With r2SCAN+rVV10 and r2SCAN, we obtain for monoclinic ThSO7Te in P2_1/c, monoclinic a strongest infrared line wavenumber of 1102 cm⁻¹, a maximum IR mode intensity of 1156 km/mol, a ΣI_IR of 8392 km/mol and a highest longitudinal-optic (LO) polar mode frequency of 1263 cm⁻¹.
With r2SCAN+U, we obtain for Ni2FeSbO6 in R3 (at 300 K) a median mean free path of heat-carrying phonons of 76 nm, a median group velocity v_g of the heat carriers of 3.7 km s⁻¹ and a thermal-conductivity-weighted median phonon lifetime of 18 ps.
With r2SCAN+rVV10, we obtain for cubic MgTm2Se4 in Fd-3m, cubic a formation energy per atom of -1.98 eV/atom.
Calculations on orthorhombic barium trisulfide in P2_12_12, orthorhombic (for T = 300 K) with r2SCAN+rVV10 yield a κ_L ∥ a (within one 100 nm grain) of 0.78 W/m·K, a κ_L ∥ b (within one 100 nm grain) of 0.79 W/m·K and a c-axis lattice thermal conductivity of a single 100 nm grain of 0.81 W/m·K.
With r2SCAN+rVV10 and r2SCAN, we obtain for orthorhombic strontium bismuth tantalate in Cmc2_1, orthorhombic a strongest infrared line wavenumber of 605 cm⁻¹, a maximum IR mode intensity of 2908 km/mol, a ΣI_IR of 21925 km/mol and a highest longitudinal-optic (LO) polar mode frequency of 950 cm⁻¹.
With HSE06 + spin-orbit coupling, we obtain for electrons as charge carriers in triclinic Nb4MgO10 in P1, triclinic a thermoelectric power (TEP) at 600 K with doping of 1e+18 per cubic centimetre of -681 μV K⁻¹, a thermoelectric power (TEP) at 600 K with doping of 1e+19 per cubic centimetre of -483 μV K⁻¹, a thermoelectric power (TEP) at 600 K with doping of 1e+20 per cubic centimetre of -286 μV K⁻¹ and a thermoelectric power (TEP) at 600 K with doping of 1e+21 per cubic centimetre of -104 μV K⁻¹.
Calculations on rhombohedral HgSbAs in R3m, rhombohedral with r2SCAN + spin-orbit coupling (remark: The undoped crystal's own electrons and holes change the coefficient by 10 μV/K or more up to 10²¹ per cm³ at 300 K, up to 10²¹ at 600 K and up to 10²¹ at 900 K, and the second set's often at heavier doping and lower temperature too. Those values, of which some even have their sign reversed, hang on the overlap, and on giving electrons and holes the same relaxation time. r2SCAN can close a real gap. HSE06 gives these bands no gap) yield an undoped a-axis Seebeck coefficient at room temperature of -21 μV K⁻¹, an undoped a-axis Seebeck coefficient at 600 K of -40 μV K⁻¹, an undoped a-axis Seebeck coefficient at 900 K of -54 μV K⁻¹, an undoped c-axis Seebeck coefficient at room temperature of -16 μV K⁻¹, an undoped c-axis Seebeck coefficient at 600 K of -29 μV K⁻¹ and an undoped c-axis Seebeck coefficient at 900 K of -38 μV K⁻¹.
With r2SCAN+rVV10 and r2SCAN, we obtain for monoclinic C6H4CdN4S2 in P2_1/m, monoclinic a strongest infrared line wavenumber of 2114 cm⁻¹, a maximum IR mode intensity of 2398 km/mol, a ΣI_IR of 3861 km/mol and a highest longitudinal-optic (LO) polar mode frequency of 3192 cm⁻¹.
Calculations on Y5Ge3 in P63/mcm (at 600 K) with r2SCAN yield a cubic anharmonicity of the forces at classical thermal amplitudes as a percentage of the harmonic term of 21, a percent 4-phonon contribution to τ⁻¹ of heat-carrying phonons of 18 and a coherence contribution to lattice thermal conductivity in percent of 13.
Calculations on free holes in orthorhombic RhScZnO4 in Imma, orthorhombic with HSE06 + spin-orbit coupling yield a maximum PF/τ at room temperature of 9.0 ×10¹⁰ W/(m K² s), a maximum PF/τ at 600 K of 25 ×10¹⁰ W/(m K² s) and a maximum PF/τ at 900 K of 36 ×10¹⁰ W/(m K² s).
With HSE06 + spin-orbit coupling, we obtain for holes in CaCu2O2 in I41/amd a thermoelectric power (TEP) at 600 K with doping of 1e+18 per cubic centimetre of 786 μV K⁻¹, a thermoelectric power (TEP) at 600 K with doping of 1e+19 per cubic centimetre of 587 μV K⁻¹, a thermoelectric power (TEP) at 600 K with doping of 1e+20 per cubic centimetre of 390 μV K⁻¹ and a thermoelectric power (TEP) at 600 K with doping of 1e+21 per cubic centimetre of 204 μV K⁻¹.
Calculations on monoclinic NpRb2O2Br4 in C2/m, monoclinic with r2SCAN+rVV10 yield a nearest-neighbour bond length d(Np–O) of 1.76 Å, a nearest-neighbour bond length d(Np–Br) of 2.81 Å and a nearest-neighbour bond length d(Rb–O) of 3.21 Å.
Calculations on orthorhombic CrLaS3 in Pnma, orthorhombic (for T = 600 K) with r2SCAN yield a phonon frequency at 50% of cumulative κ_lat (grain size 100 nm) of 76 cm⁻¹ and a phonon frequency at 90% of cumulative κ_lat (grain size 100 nm) of 188 cm⁻¹.
With r2SCAN+rVV10, we obtain for monoclinic As2O2Cl6 in P2_1/c, monoclinic an average frequency weighted by the As partial VDOS of 263 cm⁻¹, an average frequency weighted by the O partial VDOS of 481 cm⁻¹ and an average frequency weighted by the Cl partial VDOS of 182 cm⁻¹.
With r2SCAN+U, we obtain for rhombohedral SnMnY2O6 in R3, rhombohedral (for T = 600 K) a κ_lat (a axis) of 3.8 W/m·K, a κ_L along b of 3.8 W/m·K and a lattice thermal conductivity κ_l in the c direction of 3.5 W/m·K.
Calculations on ThNBr in P4/nmm with r2SCAN+rVV10 and r2SCAN yield an average energy of the polar longitudinal-optic modes of 44 meV.
With r2SCAN, we obtain for rhombohedral samarium formate in R3m, rhombohedral a strongest infrared line wavenumber of 1599 cm⁻¹, a maximum IR mode intensity of 4015 km/mol, a ΣI_IR of 7196 km/mol and a highest longitudinal-optic (LO) polar mode frequency of 3052 cm⁻¹.
Calculations on tetragonal MnZnMg6O8 in P4/mmm, tetragonal (for T = 600 K) with r2SCAN+U yield a cubic anharmonicity of the forces at classical thermal amplitudes as a percentage of the harmonic term of 20 and a percent 4-phonon contribution to τ⁻¹ of heat-carrying phonons of 13.
Calculations on holes in In6MoO12 in R-3 with r2SCAN + spin-orbit coupling (remark: The holes are so heavy that they may hop rather than move in bands, which the calculation assumes) yield a thermoelectric power (TEP) at 900 K with doping of 1e+18 per cubic centimetre of 902 μV K⁻¹, a thermoelectric power (TEP) at 900 K with doping of 1e+19 per cubic centimetre of 703 μV K⁻¹, a thermoelectric power (TEP) at 900 K with doping of 1e+20 per cubic centimetre of 505 μV K⁻¹ and a thermoelectric power (TEP) at 900 K with doping of 1e+21 per cubic centimetre of 310 μV K⁻¹.
With r2SCAN+U, we obtain for triclinic V2O2F3 in P-1, triclinic an avg. on-site spring constant k of V of 361 N/m, an avg. on-site spring constant k of O of 216 N/m and an avg. on-site spring constant k of F of 125 N/m.
With r2SCAN, we obtain for Na2Ca3B5O8(SO4)2(OH)2Cl in C2/c an average frequency weighted by the O partial VDOS of 538 cm⁻¹.
Calculations on electrons as charge carriers in monoclinic SnGe4O9 in C2, monoclinic with r2SCAN + spin-orbit coupling yield a thermoelectric power (TEP) at 600 K with doping of 1e+18 per cubic centimetre of -727 μV K⁻¹, a thermoelectric power (TEP) at 600 K with doping of 1e+19 per cubic centimetre of -529 μV K⁻¹, a thermoelectric power (TEP) at 600 K with doping of 1e+20 per cubic centimetre of -334 μV K⁻¹ and a thermoelectric power (TEP) at 600 K with doping of 1e+21 per cubic centimetre of -155 μV K⁻¹.
Calculations on electrons in LaGaOS2 in Pbcm with r2SCAN + spin-orbit coupling yield a maximum PF/τ at room temperature of 3.7 ×10¹⁰ W/(m K² s), a maximum PF/τ at 600 K of 9.0 ×10¹⁰ W/(m K² s) and a maximum PF/τ at 900 K of 13 ×10¹⁰ W/(m K² s).
Calculations on monoclinic Al2CaBa2P4 in C2/m, monoclinic with r2SCAN and r2SCAN+rVV10 yield a clamped-ion dielectric permittivity ε(∞) of 8.12, an ionic contribution to the dielectric constant of 7.94, a refr. index of 2.85, an optical anisotropy Δn of 0.123, a reflectance in the transparent region below the gap of 0.231 and a high-frequency polarizability α_∞ of 37.5 Å³ per formula unit.
With HSE06 + spin-orbit coupling, we obtain for monoclinic BiAg2LaS4 in P2/m, monoclinic an intrinsic thermopower at 600 K of 146 μV K⁻¹ and an intrinsic thermopower at 900 K of 137 μV K⁻¹.
With r2SCAN and r2SCAN+rVV10, we obtain for tetragonal Al2SbP in I-42d, tetragonal (remark: signs depend on the cell's orientation) a lattice-mediated part of the Pockels coefficient r41 of -0.44 pm/V and a lattice-mediated part of the Pockels coefficient r63 of -0.50 pm/V.
Calculations on CaBi2RuO8 in P2/m (at 300 K) with r2SCAN yield an ω at 50% κ_ph accumulation of 57 cm⁻¹ and an ω at 90% κ_ph accumulation of 184 cm⁻¹.
Calculations on Rb2YPuO6 in Fm-3m with r2SCAN yield an average frequency weighted by the Rb partial VDOS of 104 cm⁻¹, an average frequency weighted by the Y partial VDOS of 177 cm⁻¹, an average frequency weighted by the Pu partial VDOS of 183 cm⁻¹ and an average frequency weighted by the O partial VDOS of 348 cm⁻¹.
Calculations on MgNiF4 in I41md (at 600 K) with r2SCAN+U yield a phonon frequency at 50% of cumulative κ_lat (grain size 100 nm) of 113 cm⁻¹ and a phonon frequency at 90% of cumulative κ_lat (grain size 100 nm) of 268 cm⁻¹.
Calculations on alpha-copper(II) iodate with r2SCAN and HSE06 (remark: signs depend on the cell's orientation) yield a piezoelectric polarisation per unit strain, e34 of 0.80 C/m2 and a piezoelectric polarisation per unit strain, e36 of -0.05 C/m2.
With HSE06 + spin-orbit coupling, we obtain for electrons as charge carriers in monoclinic ScAs3O9 in Cc, monoclinic a maximum PF/τ at room temperature of 3.1 ×10¹⁰ W/(m K² s), a maximum PF/τ at 600 K of 8.2 ×10¹⁰ W/(m K² s) and a maximum PF/τ at 900 K of 13 ×10¹⁰ W/(m K² s).
With r2SCAN+rVV10 and r2SCAN, we obtain for orthorhombic AgTaO7Se2 in Cmcm, orthorhombic a valence-band Fröhlich constant of 8.36 and an average energy of the polar longitudinal-optic modes of 56 meV.